* H-terminated Ge(100)-(2×1) (one H per dimer atom), etch step (*Ge)2(*GeH)GeH + NF2(g) → (*Ge)2(*GeH)Ge• + NHF2(g) (NF2• taking H), 1.28 nm² cell: r²SCAN+rVV10 N-H distance at the transition state (a bond that the reaction forms) 1.48 Å, germanium–hydrogen separation in the transition state for the bond that breaks 1.67 Å, lower limit of the transition-state imaginary vibrational frequency 971 cm^-1